Simulation summary

CoSi (P2_13), self-supporting film (orientation (110), thickness 0.62 nm), N = 12 layers, Si-terminated both sides, cleaved 0.58 Å above the next mixed Co/Si layer, Cl coverage 3.7 atoms/nm² (ordered, top face only), T = 300 K, current ∥ [001], resolved by projection on atomic spheres / DFT-r2SCAN (remark: magnetic here, unlike the bulk, perhaps spuriously; functionals differ widely on its moments; very sensitive to the Fermi level) / share of the ballistic conductance (layer 6 from the top, Si): 1.0 % / share of the ballistic conductance (layer 7 from the top, Si): 1.3 % / share of the ballistic conductance (layer 8 from the top, Co/Si): 9.5 % / share of the ballistic conductance (layer 9 from the top, Co): 5.9 % / share of the ballistic conductance (layer 10 from the top, Co): 5.6 % / share of the ballistic conductance (layer 11 from the top, Co/Si): 11.3 %
TiAl3 (I4/mmm), unsupported Ø 0.94 nm nanowire with [110] axial orientation, made, D0_22 (TiAl3-type), 24-atom axial period as Al18Ti6, T = 300 K, axial transport, atomic-sphere projection / DFT-r2SCAN (remark: magnetic here, unlike the bulk, perhaps spuriously; another spin state competes) / share of the ballistic conductance (on the undercoordinated atoms): 90.0 %
AlPt (P2_13), self-supporting film (orientation (100), thickness 1.22 nm), from projections on atom-centered spheres, film 10 atomic layers thick, both surfaces ending in Al/Pt and cut 0.92 Å above the next Al/Pt layer, ordered adsorption of 4.2 O atoms per nm² on the upper one, current flow at 300 K along the in-plane <100> direction that conducts better / DFT-r2SCAN / share of the ballistic conductance (layer 6 from the top, Al/Pt): 8.9 % / share of the ballistic conductance (layer 7 from the top, Al/Pt): 8.2 % / share of the ballistic conductance (layer 8 from the top, Al/Pt): 7.7 % / share of the ballistic conductance (layer 9 from the top, Al/Pt): 11.3 % / share of the ballistic conductance (layer 10 from the top, Al/Pt): 10.9 %
ScAl (Pm-3m), free-standing 1.26 nm diameter [111] nanowire, 38 atoms per repeat, as Al19Sc19, 300 K, current along the wire, by projection on atomic spheres / DFT-r2SCAN (remark: partly reconstructed from the ideal cut; magnetic here, unlike the bulk, perhaps spuriously; functionals differ widely on its moments) / share of the ballistic conductance (on the undercoordinated atoms): 68.0 %
TaP (I41md), free-standing 1.14 nm thick (001) film, 8 atomic layers, unlike faces with the top one Ta-terminated, with 9 O atoms/nm² adsorbed in an ordered layer on the top face, 300 K, current along the more conductive in-plane <100> axis, by projection on atomic spheres / DFT-r2SCAN / share of the ballistic conductance (on the adsorbed O): 4.1 % / share of the ballistic conductance (layer 1 from the top, Ta): 30.1 % / share of the ballistic conductance (layer 2 from the top, P): 2.1 % / share of the ballistic conductance (layer 3 from the top, Ta): 18.8 % / share of the ballistic conductance (layer 4 from the top, P): 1.9 % / share of the ballistic conductance (layer 5 from the top, Ta): 12.8 %
TiSi2 (Fddd), self-supporting film (orientation (111), thickness 1.24 nm), a<b<c axis convention, 20 atomic layers, both sides ending in Si with the cut 0.28 Å above the next Si layer, ordered layer of adsorbed F (4.4 atoms/nm²) on the top surface, evaluated at 300 K for current along [1-10], by projection on atomic spheres / DFT-r2SCAN / share of the ballistic conductance (on the adsorbed F): 0.5 % / share of the ballistic conductance (layer 1 from the top, Si): 1.7 % / share of the ballistic conductance (layer 2 from the top, Si): 3.4 % / share of the ballistic conductance (layer 3 from the top, Si): 3.8 % / share of the ballistic conductance (layer 4 from the top, Ti): 12.0 % / share of the ballistic conductance (layer 5 from the top, Ti): 11.3 %
Al3Os2 (I4/mmm), unsupported Ø 1.18 nm nanowire with [110] axial orientation, made, 35 atoms per unit cell, composition Al21Os14, T = 300 K, transport along the wire axis, projected onto atomic spheres / DFT-r2SCAN (remark: partly reconstructed from the ideal cut; magnetic here, unlike the bulk, perhaps spuriously; its moments gain little, and may vanish with more k-points) / share of the ballistic conductance (on the undercoordinated atoms): 90.0 %
NbAs (I41md), free-standing 0.69 nm thick (100) film, 4 atomic layers, with 2.4 O atoms/nm² adsorbed in an ordered layer on the top face, 300 K, current along [010], by projection on atomic spheres / DFT-r2SCAN (remark: a slightly lower magnetic state may exist) / share of the ballistic conductance (on the adsorbed O): 0.7 % / share of the ballistic conductance (layer 1 from the top, Nb/As): 15.9 % / share of the ballistic conductance (layer 2 from the top, Nb/As): 18.3 % / share of the ballistic conductance (layer 3 from the top, Nb/As): 23.7 % / share of the ballistic conductance (layer 4 from the top, Nb/As): 41.3 %